{"compound": "ordered ZnSnSb1.5As0.5(001) slab", "space_group": "#5", "method": "r²SCAN+rVV10", "remark": "may be polar", "surface energy γ [J m⁻²]": 0.71}
{"compound": "Sc5Bi4Te", "space_group": "#87", "method": "r²SCAN+rVV10", "density ρ [g/cm^3]": 7.46, "signed distance to the hull of all other phases (positive above) [meV/atom]": 8, "cohesive energy (E_coh) [eV/atom]": 4.34, "Fermi-level density of states [per eV per atom]": 0.29}
{"compound": "Pb2Te3", "space_group": "#15", "method": "r²SCAN+rVV10", "formation energy [eV/atom]": -0.31}
{"compound": "Pd6Te", "space_group": "R-3m", "system": "(0001) surface", "method": "DFT-r2SCAN", "surface energy γ [J m⁻²]": 1.00}
{"compound": "Fe4Ag", "space_group": "Fmmm", "method": "DFT-r2SCAN", "compression modulus [GPa]": 150}
{"compound": "Pt6Si5", "space_group": "#11", "method": "DFT-r2SCAN", "density ρ [g/cm^3]": 12.94, "signed distance to the hull of all other phases (positive above) [meV/atom]": -2, "cohesive energy (E_coh) [eV/atom]": 5.93, "Fermi-level density of states [per eV per atom]": 0.12, "lab value": "density 13.373 g/cm³ (X-ray)"}
{"compound": "ZrTaNi6(10-10) slab", "space_group": "#187", "system": "non-spin-polarized", "method": "DFT-r2SCAN", "surface energy γ [J m⁻²]": 2.33}
{"compound": "HfMnSi2", "space_group": "P1", "system": "no spin", "method": "DFT-r2SCAN", "mean atomic volume [Å^3/atom]": 14.0}
{"compound": "Bi2GeTe4", "space_group": "#166", "method": "vdW-DF-cx", "density ρ [g/cm^3]": 7.50, "signed distance to the hull of all other phases (positive above) [meV/atom]": 4, "lab value": "density 7.512 g/cm³ (trigonal, X-ray density)"}
{"compound": "BaGaAlS4", "space_group": "#70", "method": "r²SCAN+rVV10", "compression modulus [GPa]": 42}
{"compound": "CrIrO4", "space_group": "#109", "method": "DFT-r2SCAN", "remark": "the magnetic order is undecided", "maximum magnetic moment on an individual atom [μB]": 2.01, "magnetisation μ0M [T]": 0.21, "magnitude of the spin polarization at the Fermi level [%]": 1, "FM stabilisation energy against the most favourable competing order [meV per magnetic atom]": 2}
{"compound": "NbFeGe(001) slab", "space_group": "#189", "method": "DFT-r2SCAN", "surface energy γ [J m⁻²]": 2.27}
{"compound": "Nd2ZnSi3", "space_group": "#191", "method": "DFT-r2SCAN", "formation energy [eV/atom]": -0.74}
{"compound": "Ti2V4O9", "space_group": "#165", "method": "r²SCAN+U", "formation energy [eV/atom]": -2.79}
{"compound": "ordered Mg0.5Hg0.5Se0.5S0.5", "space_group": "#160", "method": "r²SCAN+rVV10", "shear elastic modulus [GPa]": 15, "tensile modulus [GPa]": 42}
{"compound": "V2InN", "space_group": "P63/mmc", "system": "(0001) surface", "method": "DFT-r2SCAN", "workfunction [eV]": 4.60}
{"compound": "Y15Ag16SbSe32", "space_group": "#1", "method": "DFT-HSE06", "formation energy [eV/atom]": -1.34}
{"compound": "Ta5Sn", "space_group": "#65", "method": "DFT-r2SCAN", "density ρ [g/cm^3]": 15.36, "signed distance to the hull of all other phases (positive above) [meV/atom]": 40, "cohesive energy (E_coh) [eV/atom]": 7.22, "Fermi-level density of states [per eV per atom]": 0.56}
{"compound": "EuIn2(10-12) slab", "space_group": "#194", "method": "DFT-r2SCAN", "r2SCAN molecular adsorption energy of N2 [eV]": -0.31}
{"compound": "Ba2HoCu2CoO7", "space_group": "#47", "method": "r²SCAN+U", "remark": "4f moments left out", "maximum magnetic moment on an individual atom [μB]": 1.73, "magnetisation μ0M [T]": 0.00, "FM stabilisation energy against the most favourable competing order [meV per magnetic atom]": -19}
{"compound": "ScRh3", "space_group": "Pm-3m", "method": "r²SCAN+rVV10", "density ρ [g/cm^3]": 10.04, "cohesive energy (E_coh) [eV/atom]": 6.06, "Fermi-level density of states [per eV per atom]": 0.864}
{"compound": "ZrTa2N(001) slab", "space_group": "#129", "method": "DFT-r2SCAN", "remark": "on (001), N next to Zr, H to N", "energy of dissociatively adsorbed NH3 with adjacent fragments, using the r²SCAN functional [eV]": -0.33}
{"compound": "LaYO2(O2)", "space_group": "#8", "method": "r²SCAN+rVV10", "mean atomic volume [Å^3/atom]": 14.0}
{"compound": "Lu4Ti3O12", "space_group": "P-1", "method": "DFT-r2SCAN", "formation energy [eV/atom]": -3.63}